crystal, system, theory, remark, result
"near-interface As dangling bond back-bonded to one Al, one Ga and one In in Al2O3/As-terminated In0.5Ga0.5As(001)", "1.0 Å into the In0.5Ga0.5As from interface 2, the lower As-terminated (001) face of In0.5Ga0.5As against Al2O3, total charge 0, reaction: As-H + H2O → As-OH + H2", r2SCAN+rVV10, "one path at one site in one model; an end point may not be fully relaxed; more than one step, with one saddle converged; the path dips below its start; not checked against measurements", E_TS − E_IS 1.12 eV
oxygen vacancy (V_O) close to the interface between amorphous SiO2 and amorphous InGaZnO4 (model 2), "1.8 Å into the amorphous SiO2 from interface 1, total charge 0, reaction: Si-Si + HF → Si-F + H-Si", r2SCAN, one path at one site in one model; may include a change elsewhere in the stack; the reactants have a lower arrangement; not checked against measurements, E_TS − E_IS 0.99 eV; reaction energy ΔE_r (E_FS − E_IS) -2.86 eV
"near-interface regular Hf–O bond, a-HfO2 on a-SiO2", "2.1 Å into the amorphous HfO2 from interface 1, total charge 0, reaction: Hf-O + HF → Hf-F + H-O", r2SCAN+rVV10, one path at one site in one model; not checked against measurements, E_TS − E_IS 1.12 eV; reverse energy barrier 0.06 eV; reaction energy ΔE_r (E_FS − E_IS) 1.06 eV
ordinary near-interfacial Si–Si bond in a SiO2-on-Si0.5Ge0.5(001) stack (Si0.5Ge0.5 strained to a_∥ = a_Si), "1.6 Å into the Si0.5Ge0.5 from interface 1, total charge 0, reaction: Si-Si + H2 → Si-H + H-Si", r2SCAN, one path at one site in one model; the reactants have a lower arrangement; not checked against measurements, E_TS − E_IS 1.55 eV; reaction energy ΔE_r (E_FS − E_IS) -0.02 eV
a Si dangling bond (backed by three C) near the interface of SiO2 on the polar faces of 4H-SiC, "0.8 Å into the 4H-SiC from interface 1, the Si face, (0001), of 4H-SiC against SiO2, total charge 0, reaction: Si• + HCl → Si-Cl + H", r2SCAN+rVV10, "one path at one site in one model; the released atom ends up bonded, not free; the reactants have a lower arrangement; not checked against measurements", E_TS − E_IS 1.34 eV; reaction energy ΔE_r (E_FS − E_IS) -1.06 eV
N dangling bond (backed by two Si) near the interface of Si3N4 on Si(001), "1.6 Å into the amorphous Si3N4 from interface 1, total charge +1, reaction: N-H + H in a bond of the channel → bare N + H2", HSE06, one path at one site in one model; not checked against measurements, E_TS − E_IS 2.61 eV
"near-interface regular Ga–O bond, a-Al2O3 on a-InGaZn4O7", "0.3 Å into the amorphous InGaZn4O7 from interface 1, total charge 0, reaction: Ga-O + H2 → Ga-H + H-O", r2SCAN, one path at one site in one model; an end point may not be fully relaxed; not checked against measurements, E_TS − E_IS 0.98 eV
As DB (backed by 2 Ga) near the Al2O3/GaAs(001) interface (As-terminated GaAs), "0.7 Å into the GaAs from interface 1, the upper As-terminated (001) face of GaAs against Al2O3, total charge 0, reaction: among the atoms of As• + HF, a step that breaks As-As, O-Al and F-H and forms As-H, As-As and Al-F", r2SCAN+rVV10, "one path at one site in one model; a more direct path may be much lower; may include a change elsewhere in the stack; the start was held apart, and is no minimum; not checked against measurements", E_TS − E_IS 0.27 eV